the reaction Al(N(CH3)3)* → Al* + N(CH3)3* on Ru(0001); optB88-vdW//rev-vdW-DF2 (remark: this method puts whole depositions too far uphill); reaction energy E_rxn, non-interacting separate adsorbates 0.30 eV
clean TiN(100), reaction SiMe3(NMe2) → C5H14NSi* + H* (by C-H scission, on the surface's metal atoms; SiMe3(NMe2) = (dimethylamino)trimethylsilane), 1.16 nm² cell; rev-vdW-DF2//r²SCAN+rVV10 (remark: not checked against measurements); reaction energy from the separated reactants to the adsorbed products -0.54 eV
surface reaction SiHF3_ads → SiF3_ads + H_ads on single-crystal Ir(111); rev-vdW-DF2 (remark: not checked against measurements); reaction energy E_rxn, non-interacting separate adsorbates -1.51 eV
the reaction RhO(Me-amd)* → RhO* + Me-amd* on Rh(111), Me-amd: N,N'-dimethylacetamidinate; r²SCAN+rVV10//rev-vdW-DF2 (remark: this method puts whole depositions too far uphill; the slab's lower magnetic state isn't used); reaction energy E_rxn, non-interacting separate adsorbates 0.52 eV
Si(001)-2x1:Cl, reaction SiH3(g) + Cl* → SiH3Cl(g) (abstraction by a radical) at a surface Ge atom next to Si, 2.36 nm² cell; rev-vdW-DF2//r²SCAN+rVV10 (remark: not checked against measurements); reaction energy ΔE, separated reactants → separated products -1.03 eV; reaction energy to the adsorbed product state, referenced to the separated reactants, before desorption -1.30 eV; desorption energy of the gaseous product 0.27 eV
β-phase Si3N4(0001) covered by 6.0 OH and 6.0 NH per nm², reaction O-H* + MoO2Cl2 → O-MoO2Cl* + HCl at a full inhibitor layer of bis(dimethylamino)dimethylsilane (bound by SiMe2(NMe2)2 + H* → SiC4H12N* + C2H7N; 2.0 per nm²), 1.50 nm² cell; rev-vdW-DF2//r²SCAN+rVV10 (remark: not checked against measurements; the slab has a lower form); reaction energy from the separated reactants to the adsorbed products 0.50 eV; overall reaction energy, separated reactants to separated products 0.76 eV
clean (110) surface of InP, reaction N (adatom) + P (top layer) → N (top layer) + P (adatom) (an adatom's exchange into the top layer), 1.47 nm² cell; RPBE//r²SCAN+rVV10 (remark: not checked against measurements); net energy change on reaction, ΔE 0.37 eV
loss of one I atom from adsorbed SiF2I to the surface, forming SiF2* and I*, on Si-terminated MoSi2(112) in the tetragonal phase; r²SCAN+rVV10//rev-vdW-DF2 (remark: not checked against measurements); reaction energy E_rxn, non-interacting separate adsorbates -0.35 eV